Calculated properties

Calculations on RbYS$_2$ in R3m with HSE06 yield a calculated E$_g$^dir of 4.13 eV, a theoretical density of 3.60 g/cc and a formation energy with respect to competing phases of 21 meV/atom.
Calculations on Na$_2$TiCl$_4$ in Pbam with r²SCAN+U yield a calculated E$_g$^dir of 2.34 eV.
With r²SCANh, we obtain for Na2TiTeO6 in R-3 a calculated E$_g$^dir of 3.63 eV and a theoretical density of 4.85 g/cc.
Calculations on LiV4O8 in Pm with r²SCAN+U yield a calculated E$_g$^dir of 0.49 eV.
Calculations on Ca$_2$ZnAl$_2$N$_4$ in P6$_3$/mmc with HSE06 yield a calculated E$_g$^dir of 1.96 eV.
With HSE06, we obtain for Li8PtO6 in R-3 a calculated E$_g$^dir of 4.05 eV.
Calculations on CsNaSe in P4/nmm with HSE06 yield a calculated E$_g$^dir of 3.10 eV, a theoretical density of 3.84 g/cc and a formation energy with respect to competing phases of -35 meV/atom.
Calculations on RaThF$_6$ in R-3 with HSE06 yield a calculated E$_g$^dir of 9.05 eV.
Calculations on Mg2SiS4 in I-42m with r²SCANh yield a calculated E$_g$^dir of 5.07 eV, a theoretical density of 2.07 g/cc and a formation energy with respect to competing phases of 53 meV/atom.
Calculations on LiAg2AuCl6 in P-1 with HSE06 yield a calculated E$_g$^dir of 1.99 eV.
With HSE06, we obtain for Ag$_2$PdBr$_4$ in P2$_1$/c a calculated E$_g$^dir of 1.88 eV.
Calculations on CaBiBr$_2$ in R-3m with r²SCAN+rVV10 yield a calculated E$_g$^dir of 0.91 eV.
Calculations on Rb$_3$LiBe$_2$F$_8$ in P-3m1 with HSE06 yield a calculated E$_g$^dir of 9.50 eV.
Calculations on Li2SrBe(PO4)2 in P-1 (no spin) with r²SCAN yield a calculated E$_g$^dir of 6.92 eV.
With r²SCAN+U, we obtain for Cs$_2$CoAuF$_6$ in I4/mmm a calculated E$_g$^dir of 1.23 eV.
Calculations on Ba$_3$Ho$_2$O$_6$ in R-3c with HSE06 (remark: 4f levels left out) yield a calculated E$_g$^dir of 4.98 eV.
With r²SCAN, we obtain for RbTlCl$_2$ in Fm-3m a calculated E$_g$^dir of 4.73 eV.
Calculations on Tl$_2$TaF$_7$ in P-4m2 with HSE06 yield a calculated E$_g$^dir of 5.83 eV.
Calculations on Mn$_2$Mo$_3$O$_8$ in P3m1 with HSE06 yield a calculated E$_g$^dir of 2.64 eV.
With PBE0, we obtain for BaPbF$_6$ in R-3m a calculated E$_g$^dir of 6.30 eV, a theoretical density of 5.89 g/cc and a formation energy with respect to competing phases of -37 meV/atom.
Calculations on monoclinic Cd$_3$TeO$_6$ with HSE06 yield a calculated E$_g$^dir of 2.44 eV, a theoretical density of 7.41 g/cc and a formation energy with respect to competing phases of 27 meV/atom.
With HSE06, we obtain for Rb$_2$CdO$_2$ in Pbcn a calculated E$_g$^dir of 2.71 eV.
With HSEsol, we obtain for Ruddlesden-Popper Ba$_2$SnO$_4$ in I4/mmm a calculated E$_g$^dir of 5.00 eV, a calculated SOC-corrected band gap of 4.60 eV, a theoretical density of 6.83 g/cc and a formation energy with respect to competing phases of -30 meV/atom. Experimentally, Ba2SnO4 (I4/mmm) has a density of 6.4 g/cm³ (nanostructure, experimental, nanocrystalline powder, hydrostatic in toluene).
Calculations on BrF2 in C2 with HSE06 yield a calculated E$_g$^dir of 3.68 eV.
Calculations on RbLa$_3$O$_4$F$_2$ in P-3m1 with HSE06 yield a calculated E$_g$^dir of 5.06 eV.
With HSE06, we obtain for KLaP2Se6 in P21 a calculated E$_g$^dir of 3.00 eV.
With HSE06, we obtain for TlAgZr$_2$Se$_5$ in P2$_1$/m a calculated E$_g$^dir of 1.22 eV.
Calculations on Cd$_2$AuScTe$_4$ in R3m with r²SCAN yield a calculated E$_g$^dir of 1.22 eV.
With HSE06, we obtain for Lu$_2$ZnZrO$_6$ in P-4m2 a calculated E$_g$^dir of 3.91 eV, a theoretical density of 7.90 g/cc and a formation energy with respect to competing phases of 139 meV/atom.
With HSE06, we obtain for Hf$_5$Sn$_2$Se$_{12}$ in C2/m a calculated E$_g$^dir of 1.27 eV.
Calculations on Cs$_2$AuSb in Cmcm with HSE06 yield a calculated E$_g$^dir of 1.79 eV, a theoretical density of 5.62 g/cc and a formation energy with respect to competing phases of -66 meV/atom.
With HSEsol, we obtain for RbBiHf$_2$O$_6$ in Cm a calculated E$_g$^dir of 5.06 eV, a theoretical density of 8.82 g/cc and a formation energy with respect to competing phases of 14 meV/atom.